Computed values

CH3NH* → CH3* + NH* on Hf/N-terminated HfN(100)
functional: r2SCAN+rVV10//rev-vdW-DF2
remark: the same calculation in rev-vdW-DF2 missed its lab check; the program warned about an electronic state
activation energy (E_a) relative to the adsorbed reactant state: 2.14 eV

atomic P adsorbed on Si-terminated MnP-type RhSi(011) (axes b < a < c)
functional: optB88-vdW//rev-vdW-DF2
remark: the same calculation in rev-vdW-DF2 missed its lab check
formation energy (reference species: PH3(g), H2(g)): -0.78 eV

the reaction SiH2I* → SiHI* + H* on Si-terminated PtSi(011) (axes b < a < c)
functional: optB88-vdW//rev-vdW-DF2
remark: the same calculation in rev-vdW-DF2 missed its lab check
activation energy (E_a) relative to the adsorbed reactant state: 0.58 eV

the gas-phase reaction Sn(OMe)4 + H2O → Sn(OH)(OMe)3 + MeOH
functional: r2SCAN-D4//PBE0-D3(BJ)
remark: not checked against measurements; the saddle lies below the separated products; the reactants first form a complex; the barrier from the reactants' complex may be much higher
Δ‡H (one step, 298 K, from separated reactants): -31.2 kJ mol⁻¹

Ge at the bcc Mo Σ5 (210)[001] symmetric tilt GB, substituting for Mo 0.3 Å from the boundary plane, one solute atom per 0.89 nm²
functional: DFT (r2SCAN)
remark: this method missed its lab check
solute segregation energy, referenced to a substitutional site in bulk Mo (negative values favour segregation): -1.11 eV

SiF adsorbed on Ni/Si-terminated NiSi(010) (axes b < a < c)
functional: RPBE//rev-vdW-DF2
remark: the same calculation in rev-vdW-DF2 missed its lab check
ΔE_f (vs. HF(g), SiH4(g), H2(g)): -1.69 eV

a-In–Ga–Zn–O with cation ratio In:Ga:Zn = 3:1:1, In atom (bonded to 5 O; 2.92 Å from the defect) at an O vacancy holding two H (charge +2; as one H on metal and a hydroxyl; the missing O was bonded to 1 In and 3 Zn; nearest metals In at 2.0 Å, Zn at 2.1 Å, Zn at 2.3 Å, Zn at 2.8 Å and Zn at 3.1 Å)
functional: LAK on r2SCAN geometries
remark: such values missed their lab check, which had only other elements; a learned potential made the glass
nuclear quadrupole interaction constant C_Q(¹¹⁵In): 231 MHz

gaseous Ti(OiPr), name: isopropoxotitanium
functional: B2GP-PLYP-D3(BJ)//ωB97X-D3(BJ)
remark: not checked against measurements; a ground state's spin is unsure
vertical ionization energy: 6.19 eV
IE_ad: 5.83 eV
vertical electron affinity (VEA): 0.64 eV
EA (adiabatic): 0.72 eV

gas-phase reaction SiF3(OtBu) → SiF3 + OtBu
functional: a collision-limit estimate on PBE0-D3(BJ)
remark: not checked against measurements
log10 of the upper-bound first-order rate constant (s⁻¹) in the high-pressure limit at 200 °C: -36.4
log10 of the upper-bound first-order rate constant (s⁻¹) in the high-pressure limit at 300 °C: -26.7
log10 of the upper-bound first-order rate constant (s⁻¹) in the high-pressure limit at 400 °C: -19.8

an isolated pair of neutral As and Cd atoms, lowest electronic state found, positive if the Cd end is positive
functional: scalar-relativistic r2SCAN
dipole moment at a separation of 1.3 Å: 0.71 D
dipole moment at a separation of 1.4 Å: 1.15 D
dipole moment at a separation of 1.5 Å: 1.56 D
dipole moment at a separation of 1.6 Å: 1.95 D
dipole moment at a separation of 1.8 Å: 2.65 D
dipole moment at a separation of 2 Å: 3.20 D

wurtzite GaN with silicon substituted on 18.8% of cation sites and a compensating cation-vacancy concentration of 6.25% of cation sites, stress-free, one quasi-random Ga36Si9N48 cell
functional: hybrid DFT (HSE06)
remark: not checked against measurements
static dielectric tensor component ε_11 = ε_22 at constant strain (3 ∥ c): 9.17
clamped static relative permittivity along the c axis: 10.29

monoclinic HfZrO4 [Pc], defect pair of hydrogen in an interstitial position and an oxygen interstitial, polar orthorhombic phase, Hf and Zr in alternate (001) planes, charge 0, spin 1/2, about C1 symmetry, nucleus: O with 1 O at 2.05 Å, 2 Zr at 2.10 to 2.16 Å and 1 Hf at 2.20 Å, 2.05 Å from the atom with the most spin
functional: r2SCAN on HSE06 geometries
remark: this charge is never the stable one; in a test radical the isotropic part was over 25% off the all-electron value
Fermi contact hyperfine coupling a_iso of ¹⁷O: -81.2 MHz
¹⁷O anisotropic hfi parameter (A∥ − a)/2: -66.4 MHz

isolated Sc⁰–Sn⁰ atom pair, lowest electronic state found, relative to the separate atoms
functional: scalar-relativistic LDA
remark: not checked against measurements
two-body interaction energy at 2 Å separation: 0.147 eV
two-body interaction energy at 2.2 Å separation: -1.546 eV
two-body interaction energy at 2.4 Å separation: -2.454 eV

cubic Al3Sc [Pm-3m], one S atom captured by the Al monovacancy, S next to 8 Al and 4 Sc
functional: RPBE on rescaled r2SCAN geometries
remark: not checked against measurements
ZPE-uncorrected E_bind(S_i–vacancy) with attraction taken as positive: 2.75 eV
vacancy trap binding energy for the sulfur interstitial (attraction positive, r2SCAN ZPVE included): 2.76 eV

wurtzite Zn0.67Mg0.33O with aluminum substituted on 12.5% of cation sites and a compensating cation-vacancy concentration of 6.25% of cation sites, stress-free, one quasi-random Zn23Mg16Al6O48 cell
functional: DFT-PBEsol
remark: not checked against measurements
lattice parameter a: 3.231 Å
c lattice parameter: 5.108 Å

gas-phase reaction H2O2 → H2 + O2
functional: rev-vdW-DF2//PBE0-D3(BJ)
remark: not checked against measurements
ΔH_rxn at 298 K: 107.8 kJ mol⁻¹